Calculated properties

- TiNbC (space group P3m1): PET-MAD-S 1.6 (machine-learned potential) (remark: without LO-TO splitting) highest zone-center phonon 603 cm-1
- GeS, sheet: GGA-PBEsol calculated widest gap near the Fermi level 1.208 eV, calculated gap between filled and empty levels 1.208 eV
- HfTiO4 (space group Pmn21): GGA-PBE calculated widest gap near the Fermi level 3.473 eV, calculated gap between filled and empty levels 3.473 eV [experiment: HfTiO4 (orthorhombic, Pbcn): optical gap 3.42 eV (film, annealed, indirect allowed transition, XPS Hf:Ti 0.38:0.62, optical absorption)]
- AgInSn (space group Amm2), (010) surface, 5.2 Å film: GGA-PBEsol surface energy 0.7 J/m2
- Sn3S5Se (space group Cm): HSE06@PBE calculated smallest direct gap 1.797 eV
- SrCaSbI(110) (space group P4/mmm, No. 123), 16.5 Å film: HSE06+D4 calculated smallest direct gap 0.761 eV
- SnGe3SSe3 (space group R3m, No. 160), neutral point defect v_Sn, 32-atom cell, from the pure elements: SevenNet-l3i5 (machine-learned potential) formation energy 0.4 eV
- ScZn2 (space group I41/amd): PET-OMat-S (machine-learned potential) (remark: without LO-TO splitting) highest zone-center phonon 255 cm-1
- phenacite-type Ge3N4, neutral point defect F_i, 28-atom cell, N-rich: GGA-PBE formation energy -0.5 eV
- TiRuO4 (space group Cmmm), (010) surface, 6.7 Å film: r²SCAN magnetic moment 0.3 μB/atom
- In5GaTe6, nanosheet: AM05 ionization potential 5.2 eV
- B1 BaTe(110), 7.5 Å film: GGA-PBEsol ionization potential 3.6 eV [experiment: BaTe (cubic, Fm-3m): ionisation energy 4.8 eV (298 K, photoelectric threshold)]
- Pb2TeS (space group P4/mmm, No. 123): GGA-PBEsol lattice constant a 4.389 Å, lattice constant c 6.212 Å
- Ni2GeSi(010) (space group Pmc21, No. 26), 5.8 Å film: PET-OMat-S (machine-learned potential) surface energy 1.8 J/m2
- TaNbC2(110) (space group P4/mmm, No. 123), 6.6 Å film: GGA-PBEsol (remark: doubtful) density of states within about 0.2 eV of the Fermi level 0.417 states/eV per atom
- IrO2 (space group Pa-3, No. 205): revTPSS density of states within about 0.4 eV of the Fermi level 0.618 states/eV per atom